GGA-PBE gives zirconium-site tungsten in tetragonal Fe1 Pd1 Si2 Zr1 [I-4m2, #119] (substitution level 1/5) a substitution energy E_sub of 3.65 eV.
GGA-PBEsol gives magnesium-site tin in tetragonal Ag1 Mg2 [I4/mmm, #139] (substitution level 1/18) (remark: doubtful) an average DOS within approximately ±0.4 eV of the Fermi level of 0.278 states/eV per atom.
TPSS predicts that the (100) surface plane of orthorhombic O1 Rb1 [Immm, #71] (slab thickness = 8.3 Å) (remark: doubtful: it includes the strain energy of another functional's geometry) has a surface energy γ of 0.35 J m⁻².
GGA-PBEsol gives the (010) surface plane of monoclinic Al3 Ga2 N1 P4 [Cm, #8] (slab thickness = 5.6 Å) a calculated E_gap of 0.63 eV.